Calculated properties

formula; case; theory; remark; result
amorphous indium zinc oxide with an atomic In:Zn ratio of 1:2; "In atom (bonded to 6 O; 3.38 Å from the defect) at interstitial H (charge -1; as H on metal; nearest metals Zn at 1.6 Å, Zn at 1.9 Å, In at 2.2 Å, Zn at 3.0 Å and In at 3.4 Å)"; HSE06 on r2SCAN geometries; "such values missed their lab check, which had only other elements; a learned potential made the glass; usually not the lowest form at this charge"; quadrupole coupling C_Q of ¹¹⁵In -215 MHz
amorphous indium gallium oxide with an atomic In:Ga ratio of 3:1; "In atom (bonded to 6 O; to 7 O without the defect; 2.42 Å from the defect) at an O vacancy (charge 0; the missing O was bonded to 4 In; nearest metals In at 1.8 Å, In at 2.0 Å, In at 2.4 Å, In at 2.6 Å and In at 3.3 Å)"; HSE06 on r2SCAN geometries; "such values missed their lab check, which had only other elements; a learned potential made the glass; it may ionize in a larger cell"; quadrupole coupling C_Q of ¹¹⁵In -193 MHz
amorphous indium zinc oxide with an atomic In:Zn ratio of 1:3; In atom (bonded to 4 O at 2.02 to 2.13 Å), quenched sample no. 6, free of defects; LAK on r2SCAN geometries; "such values missed their lab check, which had only other elements; a learned potential made the glass"; quadrupole coupling C_Q of ¹¹⁵In 286 MHz
amorphous indium zinc oxide with an atomic In:Zn ratio of 2:1; "In atom (bonded to 5 O; to 4 O without the defect; 2.87 Å from the defect) at interstitial H (charge +1; as a hydroxyl; nearest metals In at 2.6 Å, In at 2.7 Å, In at 2.8 Å, In at 2.9 Å and In at 3.0 Å)"; LAK on r2SCAN geometries; "such values missed their lab check, which had only other elements; a learned potential made the glass"; quadrupole coupling C_Q of ¹¹⁵In 197 MHz
amorphous indium gallium oxide with an atomic In:Ga ratio of 1:1; "In atom (bonded to 6 O; 3.64 Å from the defect) at an O vacancy with one H 3.4 Å away (charge -1; as H on metal; the missing O was bonded to 3 In and 1 Ga; the metals nearest to the vacant site are In at 1.5 Å, In at 2.0 Å, Ga at 2.2 Å, In at 3.3 Å and Ga at 3.6 Å)"; r2SCAN meta-GGA; "such values missed their lab check, which had only other elements; a learned potential made the glass; metals trap two of the electrons, and in HSE06 such forms are almost never as stable as charge +1"; "quadrupole coupling C_Q of ¹¹⁵In -71 MHz; field-gradient asymmetry η 0.70"
amorphous In-Ga-Zn oxide (In:Ga:Zn = 2:1:3); "In atom (bonded to 4 O; 3.70 Å from the defect) at an O vacancy holding one H (charge -1; as H on metal; the missing O was bonded to 3 In; nearest metals In at 2.1 Å, In at 2.6 Å, In at 2.6 Å, Ga at 2.6 Å and Ga at 3.1 Å)"; LAK on r2SCAN geometries; "such values missed their lab check, which had only other elements; a learned potential made the glass; the structure isn't a minimum in HSE06; it may ionize in a larger cell; metals trap two of the electrons, and in HSE06 such forms are almost never as stable as charge +1"; quadrupole coupling C_Q of ¹¹⁵In 84 MHz
a-InGaZnO (In:Ga:Zn = 4:1:1); "In atom (bonded to 4 O; 3.28 Å from the defect) at an O vacancy with one H 3.6 Å away (charge -1; as H on metal; the missing O was bonded to 2 In, 1 Ga and 1 Zn; the metals nearest to the vacant site are Zn at 1.8 Å, In at 1.8 Å, Zn at 2.5 Å, In at 2.7 Å and In at 3.5 Å)"; LAK on r2SCAN geometries; "such values missed their lab check, which had only other elements; a learned potential made the glass; it may ionize in a larger cell; metals trap two of the electrons, and in HSE06 such forms are almost never as stable as charge +1"; quadrupole coupling C_Q of ¹¹⁵In -156 MHz
amorphous indium zinc oxide with an atomic In:Zn ratio of 5:1; "In atom (with a share of the trapped electrons; neighbours O at 2.06, 2.06, 2.15 and 2.41 Å; nearest metal In at 2.83 Å; 4.22 Å from the defect) at interstitial H (charge -1; as a hydroxyl; nearest metals In at 2.6 Å, In at 3.0 Å, In at 3.0 Å, In at 3.3 Å and In at 3.3 Å)"; LAK on r2SCAN geometries; "such values missed their lab check, which had only other elements; a learned potential made the glass; the structure isn't a minimum in HSE06; it may ionize in a larger cell; metals trap two of the electrons, and in HSE06 such forms are almost never as stable as charge +1; includes a lasting rearrangement of the glass"; "quadrupole coupling C_Q of ¹¹⁵In 208 MHz; field-gradient asymmetry η 0.57"
amorphous indium gallium oxide with an atomic In:Ga ratio of 1:5; "In atom (bonded to 6 O; 3.65 Å from the defect) at an O vacancy (charge 0; the missing O was bonded to 3 Ga; nearest metals Ga at 1.5 Å, Ga at 1.8 Å, Ga at 2.4 Å, Ga at 2.9 Å and In at 3.6 Å)"; LAK on r2SCAN geometries; "such values missed their lab check, which had only other elements; a learned potential made the glass"; quadrupole coupling C_Q of ¹¹⁵In -123 MHz
a-InGaZnO (In:Ga:Zn = 10:1:1); "In atom (neighbours O at 2.10, 2.17, 2.18, 2.20, 2.33 and 2.49 Å; nearest metal Zn at 3.01 Å; 2.93 Å from the defect) at interstitial H (charge +1; as a hydroxyl; nearest metals Zn at 2.5 Å, In at 2.8 Å, In at 2.9 Å, In at 3.0 Å and In at 3.0 Å)"; HSE06 on r2SCAN geometries; "such values missed their lab check, which had only other elements; a learned potential made the glass; the structure isn't a minimum in HSE06; includes a lasting rearrangement of the glass"; "quadrupole coupling C_Q of ¹¹⁵In 139 MHz; field-gradient asymmetry η 0.68"
amorphous indium gallium oxide with an atomic In:Ga ratio of 2:1; "In atom (bonded to 5 O and 1 H; to 6 O without the defect; 2.09 Å from the defect) at an O vacancy holding one H (charge +1; as H on metal; the missing O was bonded to 2 In and 1 Ga; nearest metals Ga at 1.9 Å, In at 2.3 Å, In at 2.6 Å, In at 3.2 Å and In at 3.4 Å)"; LAK on r2SCAN geometries; "such values missed their lab check, which had only other elements; a learned potential made the glass"; quadrupole coupling C_Q of ¹¹⁵In 208 MHz
glassy InGaZnO₄; "In atom (neighbours O at 2.15, 2.17, 2.19, 2.40 and 2.59 Å; H at 1.71 Å; nearest metal Zn at 3.00 Å; 1.71 Å from the defect) at an O vacancy holding one H (charge -1; as H on metal; the missing O was bonded to 1 In and 2 Ga; nearest metals Ga at 1.7 Å, Ga at 1.8 Å, In at 2.4 Å, Zn at 2.8 Å and Zn at 3.2 Å)"; HSE06 on r2SCAN geometries; "such values missed their lab check, which had only other elements; a learned potential made the glass; metals trap two of the electrons, and in HSE06 such forms are almost never as stable as charge +1"; "quadrupole coupling C_Q of ¹¹⁵In -472 MHz; field-gradient asymmetry η 0.66"
amorphous In-Ga-Zn oxide (In:Ga:Zn = 1:1:2); "In atom (bonded to 5 O; 2.39 Å from the defect) at interstitial H (charge -1; as a hydroxyl; nearest metals Zn at 2.2 Å, In at 2.4 Å, Zn at 2.4 Å, Zn at 2.7 Å and Zn at 3.0 Å)"; HSE06 on r2SCAN geometries; "such values missed their lab check, which had only other elements; a learned potential made the glass; it may ionize in a larger cell; metals trap two of the electrons, and in HSE06 such forms are almost never as stable as charge +1"; quadrupole coupling C_Q of ¹¹⁵In 88 MHz
amorphous In-Ga-Zn oxide (In:Ga:Zn = 5:1:6); "In atom (bonded to 5 O; 4.00 Å from the defect) at an O vacancy with one H 2.5 Å away (charge -1; as H on metal; the missing O was bonded to 3 In; the metals nearest to the vacant site are In at 1.9 Å, In at 2.2 Å, In at 2.4 Å, In at 2.5 Å and Ga at 3.6 Å)"; r2SCAN meta-GGA; "such values missed their lab check, which had only other elements; a learned potential made the glass; it may ionize in a larger cell; metals trap two of the electrons, and in HSE06 such forms are almost never as stable as charge +1; includes a lasting rearrangement of the glass"; "quadrupole coupling C_Q of ¹¹⁵In -176 MHz; field-gradient asymmetry η 0.59"
a-InGaZnO (In:Ga:Zn = 2:3:1); "In atom (bonded to 5 O; to 6 O without the defect; 2.44 Å from the defect) at an O vacancy (charge 0; the missing O was bonded to 1 In, 1 Ga and 2 Zn; nearest metals Ga at 1.3 Å, Zn at 1.8 Å, Zn at 1.9 Å, In at 2.4 Å and In at 3.3 Å)"; LAK on r2SCAN geometries; "such values missed their lab check, which had only other elements; a learned potential made the glass; the sign means little, as η is near 1"; quadrupole coupling C_Q of ¹¹⁵In -344 MHz
a-InGaZnO (In:Ga:Zn = 5:1:3); "In atom (bonded to 5 O and 1 H; to 6 O without the defect; 2.08 Å from the defect) at an O vacancy holding two H (charge +2; as one H on metal and a hydroxyl; the missing O was bonded to 2 In, 1 Ga and 1 Zn; nearest metals In at 2.2 Å, Zn at 2.2 Å, In at 2.3 Å, Ga at 2.3 Å and In at 3.4 Å)"; r2SCAN meta-GGA; "such values missed their lab check, which had only other elements; a learned potential made the glass"; "quadrupole coupling C_Q of ¹¹⁵In 226 MHz; field-gradient asymmetry η 0.69"
a-InGaZnO (In:Ga:Zn = 3:1:2); "In atom (bonded to 5 O; to 6 O without the defect; 2.65 Å from the defect) at an O vacancy (charge 0; the missing O was bonded to 4 In; nearest metals In at 2.0 Å, In at 2.1 Å, In at 2.2 Å, In at 2.6 Å and Ga at 3.5 Å)"; HSE06 on r2SCAN geometries; "such values missed their lab check, which had only other elements; a learned potential made the glass; includes a lasting rearrangement of the glass"; quadrupole coupling C_Q of ¹¹⁵In 244 MHz
a-InGaZnO (In:Ga:Zn = 1:2:1); "In atom (bonded to 6 O; 2.63 Å from the defect) at an O vacancy with one H 3.5 Å away (charge -1; as H on metal; the missing O was bonded to 1 In and 2 Ga; the metals nearest to the vacant site are In at 1.5 Å, Ga at 1.7 Å, In at 2.6 Å, Ga at 2.9 Å and Ga at 3.2 Å)"; r2SCAN meta-GGA; "such values missed their lab check, which had only other elements; a learned potential made the glass; metals trap two of the electrons, and in HSE06 such forms are almost never as stable as charge +1; the sign means little, as η is near 1"; "quadrupole coupling C_Q of ¹¹⁵In 243 MHz; field-gradient asymmetry η 0.91"
amorphous indium zinc oxide with an atomic In:Zn ratio of 1:1; "In atom (bonded to 5 O; 3.41 Å from the defect) at an O vacancy (charge 0; the missing O was bonded to 1 In and 2 Zn; nearest metals In at 1.2 Å, Zn at 1.8 Å, Zn at 1.8 Å, In at 3.4 Å and Zn at 3.5 Å)"; r2SCAN meta-GGA; "such values missed their lab check, which had only other elements; a learned potential made the glass"; "quadrupole coupling C_Q of ¹¹⁵In -149 MHz; field-gradient asymmetry η 0.62"
a-InGaZnO (In:Ga:Zn = 3:2:1); "In atom (bonded to 6 O; 2.48 Å from the defect) at an O vacancy (charge +2; the missing O was bonded to 3 In and 1 Zn; nearest metals In at 2.3 Å, In at 2.3 Å, Zn at 2.5 Å, In at 2.5 Å and Ga at 3.4 Å)"; r2SCAN meta-GGA; "such values missed their lab check, which had only other elements; a learned potential made the glass; includes a lasting rearrangement of the glass"; "quadrupole coupling C_Q of ¹¹⁵In 255 MHz; field-gradient asymmetry η 0.25"
glassy In₂O₃; In atom (bonded to 5 O at 2.08 to 2.20 Å), quenched sample no. 6, free of defects; r2SCAN with semicore states; "such values missed their lab check, which had only other elements; a learned potential made the glass"; quadrupole coupling C_Q of ¹¹⁵In 284 MHz
amorphous In-Ga oxide (In:Ga = 1:2); "In atom (bonded to 6 O; 3.35 Å from the defect) at an O vacancy (charge 0; the missing O was bonded to 1 In and 2 Ga; nearest metals Ga at 1.5 Å, In at 1.5 Å, Ga at 2.5 Å, Ga at 3.3 Å and In at 3.4 Å)"; r2SCAN meta-GGA; "such values missed their lab check, which had only other elements; a learned potential made the glass"; "quadrupole coupling C_Q of ¹¹⁵In 221 MHz; field-gradient asymmetry η 0.46"
a-InGaZnO (In:Ga:Zn = 3:1:1); In atom (bonded to 6 O at 2.09 to 2.50 Å), quenched sample no. 8, free of defects; r2SCAN with semicore states; "such values missed their lab check, which had only other elements; a learned potential made the glass"; quadrupole coupling C_Q of ¹¹⁵In -258 MHz
a-InGaZnO (In:Ga:Zn = 1:4:1); "In atom (bonded to 6 O; 3.98 Å from the defect) at an O vacancy holding one H (charge -1; as H on metal; the missing O was bonded to 3 Ga; nearest metals Ga at 1.5 Å, Ga at 2.1 Å, Ga at 2.4 Å, Ga at 3.7 Å and Ga at 3.8 Å)"; r2SCAN meta-GGA; "such values missed their lab check, which had only other elements; a learned potential made the glass; metals trap two of the electrons, and in HSE06 such forms are almost never as stable as charge +1"; "quadrupole coupling C_Q of ¹¹⁵In 227 MHz; field-gradient asymmetry η 0.32"